Calculated properties

rev-vdW-DF2 with spin-orbit coupling gives an antiparallel bilayer of CdI2-type CaCl2 on InSe in AbbA CbA stacking (stacking written from the bottom layer up, anion sites capitalized, lattice mismatch fully accommodated by strain) (remark: not checked against measurements) a calculated bandgap of 1.43 eV.

rev-vdW-DF2 predicts that the reaction Ru(acac)3* → Ru(CH3C(O)CHC(CH2)O)(acac)2* + H* on Ru(0001) precovered with 13.2 Al per nm² (1.59 nm² cell, acac: acetylacetonate) (remark: this method missed its lab check on clean surfaces' barriers; the surface itself rearranges; the search may have missed a lower arrangement of the layer) has an energy of the activated complex relative to the reactant in the gas phase of -1.88 eV and a transition-state destabilisation relative to the clean surface, both energies referenced to the gas (positive = less stable) of 1.18 eV.

r2SCAN+rVV10 predicts that an isolated Al2O3(001) slab of 6 cation layers built from the θ phase (C2/m) (indexed with a = 11.8 Å, b = 2.9 Å, c = 5.6 Å, (2×1) slab, each surface with 2 adsorbed HCl per 34 Å²) (remark: not checked against measurements; sensitive to the arrangement of H; the k-mesh can miss a band edge) has a mean electron affinity χ of the two faces, referenced to the bulk conduction band minimum of 2.71 eV.

r2SCAN on r2SCAN+rVV10 geometries gives a surface Cu atom (bonded to 9 Cu, and to I of the adsorbate; level with the adsorbate-free surface's top heavy atom; one of 6 alike) beside intact adsorbed ZrI4 on pristine Cu(111) (θ = 1.14 nm⁻²) an atoms-in-molecules (AIM) charge on Cu in the ground state of 0.03 e and a final-state partial charge on Cu from Bader analysis, including the charge of the core hole of 0.54 e.

r2SCAN+rVV10 predicts that single Ir atom on freestanding 1H-MoTe2 monolayer with an Te divacancy formed by removing the top and bottom Te atoms of one column (at the first-order saddle point of the penetration path) has a perpendicular distance from the mid-plane of the sheet of 0.00 Å, a Bader charge of Ir of -0.74 e, a Hirshfeld spin moment of Ir of 0.10 μB, a total magnetic moment of 1 μB, a nearest-neighbor Ir–Mo distance of 2.39 Å and a distortion energy of the sheet of 2.41 eV.

scalar-relativistic CCSD(T) gives an isolated pair of neutral Sc and Zn atoms (lowest electronic state found, head-on collision, by centre-of-mass energy) (remark: not checked against measurements) a minimum interatomic separation R_min in a collision at 1000 eV of 0.519 Å and a minimum interatomic separation R_min in a collision at 3000 eV of 0.3538 Å.

r2SCAN gives an O atom (bonded to 2 In and 2 Zn; 3.68 Å from the defect) at an O vacancy holding one H (charge -1; as H on metal; the missing O was bonded to 1 In and 3 Zn; nearest metals Zn at 1.5 Å, Zn at 2.0 Å, Zn at 2.1 Å, In at 2.1 Å and In at 3.5 Å) in a-InZnO (In:Zn = 1:3) (remark: such values missed their lab check; a learned potential made the glass; it may ionize in a larger cell; metals trap two of the electrons, and in HSE06 such forms are almost never as stable as charge +1; the sign means little, as η is near 1) a C_Q (e²qQ/h) of ¹⁷O of -1.94 MHz and an electric field gradient asymmetry parameter of 0.92.

r2SCAN predicts that an O atom (bonded to 3 Ga; to 3 Ga and 1 Zn without the defect; 3.82 Å from the defect) at an O vacancy holding one H (charge -1; as H on metal; the missing O was bonded to 2 In and 1 Ga; nearest metals Ga at 1.9 Å, In at 2.0 Å, In at 2.2 Å, Zn at 3.3 Å and Zn at 3.4 Å) in InGaZnO4 in a low-density amorphous state at 4.75 g/cm³ (remark: not checked against measurements; a learned potential made the glass; the structure isn't a minimum in HSE06; metals trap two of the electrons, and in HSE06 such forms are almost never as stable as charge +1; without the cell's charged background, about 0.2 eV higher per unit of positive charge; with the core hole its sign may differ) has an initial-state O 1s core-level shift (CLS) from the mean O binding energy in the defect-free film of 0.43 eV and an initial-state chemical shift of the O 1s XPS binding energy from the same atom's defect-free value of -0.82 eV.

optB88-vdW//rev-vdW-DF2 predicts that the reaction Mo(N(CH3)2)4* + H* → Mo(N(CH3)2)3* + HN(CH3)2* on Mo/N-terminated β-Mo2N(001) (remark: the same calculation in rev-vdW-DF2 missed its lab check; a lower path, on which other bonds change too, may exist) has an activation energy E_a (reference: reactants adsorbed separately) of 1.24 eV.

r2SCAN+rVV10 gives the reaction Ga (adatom) + Si (top layer) → Ga (top layer) + Si (adatom) (an adatom's exchange into the top layer) on clean Si(001)-2×1, strained by +3.0% in its plane (2.51 nm² cell) (remark: a bare dimer is flat rather than buckled in some state; on this stretched face a flat dimer may be lower) a lower limit of the transition-state imaginary frequency of 47 cm^-1.

rev-vdW-DF2 gives MeCpH adsorbed on Rh(111) (MeCpH: 1-methylcyclopentadiene) a change in zero-point energy upon adsorption of -0.01 eV, a Bader net charge Q_ads of -0.11 e, a Δφ on adsorption at 1.01 nm² per adsorbate of -1.00 eV and a highest-frequency harmonic mode of the adsorbate of 3018 cm^-1.

HSE06 gives B on C's site next to interstitial O in 4H-SiC [P63mc] (4H polytype, charge 0, spin 1/2, on the hexagonal site of C, about Cs symmetry, nucleus: O with 1 B at 1.40 Å and 2 Si at 1.63 to 1.85 Å, part of the defect, 1.4 Å from the atom with the most spin) (remark: this charge is never the stable one) a p-orbital spin population in the atom's PAW sphere of 0.063 electrons.

r2SCAN+rVV10 predicts that Ca and Hf co-doped wurtzite AlN (16.7% and 16.7% of cation sites, respectively) ((0001)-oriented film at -1% biaxial strain, single Al32Ca8Hf8N48 special quasirandom structure) (remark: not checked against measurements) has a piezoelectrically stiffened longitudinal sound velocity along the c axis of 7.48 km/s.

r2SCAN+rVV10 gives a short-circuited Pt(111)/wurtzite Al0.67Sc0.33N(0001)/Pt(111) capacitor (monodomain ferroelectric 6 cation layers thick, fcc Pt strained to be commensurate with it, less abundant cation ordered into zigzag chains, sharp interfaces) (remark: not checked against measurements; the film is so thin that its interfaces distort its middle) an out-of-plane internal field E_int in the film (positive if parallel to the polarization) of 1.7 MV/cm.

CCSD(T)//ωB97X-D3(BJ) gives electron-induced dipolar dissociation (DD) of an isolated Se(OH) molecule into Se⁺ and [OH]⁻ (remark: not checked against measurements) a thermodynamic threshold energy at 0 K of 10.58 eV.

r2SCAN predicts that an O atom (bonded to 2 Ga and 1 Zn; 2.62 Å from the defect) at interstitial H (charge -1; as a hydroxyl; nearest metals Zn at 2.4 Å, Ga at 2.4 Å, Zn at 2.4 Å, Zn at 2.7 Å and Zn at 2.7 Å) in amorphous Ga-Zn oxide (Ga:Zn = 1:2) (remark: such values missed their lab check; a learned potential made the glass; metals trap two of the electrons, and in HSE06 such forms are almost never as stable as charge +1) has a C_Q (e²qQ/h) of ¹⁷O of 5.70 MHz and an electric field gradient asymmetry parameter of 0.52.

r2SCAN+rVV10 gives RuO4 adsorbed on a full inhibitor layer of benzotriazole (bound by benzotriazole → C6H4N3* + ½ H2; 5.0 per nm²), less one molecule per cell, on pristine TiN(100) (surface cell area 1.78 nm²) (remark: it binds more strongly between the inhibitors; the adsorbed precursor is ionized, so this holds only at about one per cell) a nearest-neighbour distance from the molecule's O to inhibitor H of 2.26 Å, a precursor Ru height relative to the top of the undisturbed layer (highest heavy atom) of 1.6 Å and an adsorbate net charge from Bader analysis of -0.45 e.

r2SCAN gives La3Pd4 [R-3] (r2SCAN-relaxed structure) an a-axis ρ₀λ figure of merit in the constant-mean-free-path approximation of 34.3 ×10⁻¹⁶ Ω m², a product of bulk resistivity and electron mean free path for current along c, with constant mean free path of 16.7 ×10⁻¹⁶ Ω m² and a ρλ (constant λ, from direction-averaged σ) of 25.3 ×10⁻¹⁶ Ω m².

transition-state theory on RPBE//r2SCAN+rVV10 predicts that the reaction Zn (adatom) + Ga (top layer) → Zn (top layer) + Ga (adatom) (an adatom's exchange into the top layer) on clean GaSb (110) (1.58 nm² supercell) (remark: not checked against measurements) has a log10 of k in 1/s for the activated step at a temperature of 400 °C of 6.6, a log10 of k in 1/s for the activated step at a temperature of 550 °C of 7.7 and a log10 of k in 1/s for the activated step at a temperature of 700 °C of 8.5.

rev-vdW-DF2 predicts that *Si2H6 → *SiH3SiH2 + *H on the Co/Si-terminated CoSi(100) facet (remark: the barrier may be too low, as DFT didn't follow the whole path; it probably has a faster way to split) has a Si–H distance in the transition state, breaking bond of 2.62 Å, a modulus of the imaginary harmonic frequency of the transition structure on a rigid slab of 345 cm^-1, a q_Bader(ads) at the TS of -0.09 e and a zero-point vibrational energy correction to the forward reaction barrier of -0.06 eV.

rev-vdW-DF2//r2SCAN+rVV10 predicts that the reaction Ga* + 3 F* + H(Me2amd)(g) → Ga vacancy + GaF2(Me2amd)(g) + HF(g) (Me2amd = N,N'-dimethylacetamidinate) at a top Ga atom (originally bonded to 3 F and 2 O) on fluorinated β-Ga2O3(010), with 11.6 F per nm² (1.37 nm² cell) (remark: r2SCAN+rVV10 missed its lab check on which materials etch; the surface is metastable, as it has a lower form) has a total reaction energy per atom removed of 3.31 eV.

rev-vdW-DF2 predicts that gaseous Ga2(C7H17N2)2Cl2H2 (C7H17N2 has SMILES CN(C)CC(C)(C)C[NH-]) (from the crystal with space group P21/c, 2 formula units per primitive cell) has a dipole moment of 0.00 D, a mean Ga–Cl bond distance of 2.250 Å and a mean Ga–N bond distance of 2.166 Å.

PBEsol gives a lone Ag ad-atom on Ta(110) (remark: the same calculation in r2SCAN+rVV10 missed its lab check on metal adatoms) an adsorption energy referenced to the isolated gas-phase atom (negative if bound) of -3.372 eV.

PBE0-D3(BJ)/SMD//B3LYP-D4 with no outer waters predicts that the aqueous conversion of [Cu(C5H5N)(H2O)4]²⁺ (square pyramidal, doublet, ligand bound by 1 ring N) to [Cu(C5H5N)(H2O)5]²⁺ (octahedral, doublet, ligand bound by 1 ring N) (balanced by liquid water; ligand, in any protonation state: pyridine) (remark: not checked against measurements) has a ΔG⦵ at 25 °C of 4.8 kJ/mol.